Calculations on a Ga atom (neighbours O at 1.81, 1.83, 1.89 and 1.89 Å; nearest metal In at 2.98 Å; 2.45 Å from the defect) at an O vacancy (charge +2; the missing O was bonded to 2 In and 1 Zn; nearest metals In at 2.2 Å, Ga at 2.4 Å, Zn at 2.7 Å, Ga at 3.0 Å and In at 3.0 Å) in InGaZnO4 (amorphous) with LAK ΔSCF on r2SCAN geometries (remark: not checked against measurements; a learned potential made the glass; without the cell's charged background, about 0.2 eV higher per unit of positive charge) yield an E_B(Ga 2p) − ⟨E_B(Ga 2p, defect-free film)⟩ of -0.06 eV. Calculations on interstitial Cu (Cu_i) in cubic GaAs (charge +1, atom: Ga with 4 As at 2.44 to 2.50 Å and 1 Cu at 2.87 Å, 2.9 Å from the defect) with r2SCAN ΔSCF (remark: such values missed their lab check, which had only other elements; one k-point can split like atoms by about 0.3 eV) yield a Ga 2p core-level binding energy shift from the defect-free crystal of 0.29 eV, an initial-state Ga 2p binding-energy shift with respect to the pristine crystal of 0.31 eV and a screening contribution to the Ga 2p binding-energy shift with respect to the pristine crystal of -0.02 eV. With r2SCAN ΔSCF, we obtain for Si substituting for N (Si_N) in wurtzite GaN [P6_3mc, #186] (charge -1, atom: Ga with 3 N at 1.96 Å and 1 Si at 2.19 Å, 2.2 Å from the defect) (remark: such values missed their lab check, which had only other elements) a Ga 2p core-level binding energy shift from the defect-free crystal of -1.00 eV, an initial-state Ga 2p binding-energy shift with respect to the pristine crystal of -0.64 eV and a screening contribution to the Ga 2p binding-energy shift with respect to the pristine crystal of -0.36 eV. With r2SCAN ΔSCF, we obtain for a Ga atom (with a share of the trapped electrons; neighbours O at 1.87, 1.90 and 1.97 Å; nearest metal In at 2.65 Å; 1.51 Å from the defect) at an O vacancy (charge 0; the missing O was bonded to 1 In and 2 Ga; nearest metals Ga at 1.5 Å, In at 1.7 Å, Ga at 2.9 Å, In at 3.0 Å and Zn at 3.2 Å) in a-InGaZnO (In:Ga:Zn = 4:2:3) (remark: not checked against measurements; a learned potential made the glass) an E_B(Ga 2p) − ⟨E_B(Ga 2p, defect-free film)⟩ of -0.38 eV. Calculations on a Ga atom (bonded to 5 O at 1.77 to 2.02 Å; 0.5 Å into the amorphous SiO2 from the interface) in a stack of amorphous SiO2 on the (010) surface of β-Ga2O3 with r2SCAN ΔSCF on HSE06 geometries (remark: atoms' shifts narrowly missed their lab check; one small model of the interface; includes this model's interface dipole) yield a Ga 2p BE shift vs. the mean BE inside β-Ga2O3 of 0.93 eV. With LAK ΔSCF on r2SCAN geometries, we obtain for a Ga atom (neighbours O at 1.85, 1.86 and 1.86 Å; H at 1.61 Å; nearest metal Ga at 3.08 Å; 1.61 Å from the defect) at an O vacancy holding one H (charge +1; as H on metal; the missing O was bonded to 1 In, 2 Ga and 1 Zn; nearest metals Ga at 2.0 Å, Ga at 2.2 Å, Zn at 2.2 Å, In at 2.6 Å and Ga at 2.9 Å) in amorphous In-Ga-Zn oxide (In:Ga:Zn = 2:3:1) (remark: not checked against measurements; a learned potential made the glass; includes a lasting rearrangement of the glass; without the cell's charged background, about 0.2 eV higher per unit of positive charge) an E_B(Ga 2p) − ⟨E_B(Ga 2p, defect-free film)⟩ of 0.13 eV. Calculations on a Ga atom (neighbours O at 1.85, 1.89, 1.92, 1.95 and 2.28 Å; nearest metal Zn at 3.05 Å) in amorphous In-Ga-Zn oxide (In:Ga:Zn = 2:1:1) (defect-free, quenched sample 4) with HSE06 ΔSCF on r2SCAN geometries (remark: not checked against measurements; a learned potential made the glass) yield an E_B(Ga 2p) − ⟨E_B(Ga 2p, defect-free film)⟩ of 0.19 eV. Calculations on a Ga atom (neighbours O at 1.90, 1.92, 1.93, 1.95 and 2.00 Å; nearest metal Ga at 2.89 Å; 2.28 Å from the defect) at an O vacancy (charge +2; the missing O was bonded to 1 Ga and 2 Zn; nearest metals Ga at 2.3 Å, Zn at 2.9 Å, Ga at 2.9 Å, Zn at 2.9 Å and Ga at 3.3 Å) in non-crystalline Ga-Zn oxide of metal composition Ga:Zn = 5:1 with r2SCAN ΔSCF (remark: not checked against measurements; a learned potential made the glass; without the cell's charged background, about 0.2 eV higher per unit of positive charge) yield an E_B(Ga 2p) − ⟨E_B(Ga 2p, defect-free film)⟩ of 0.35 eV.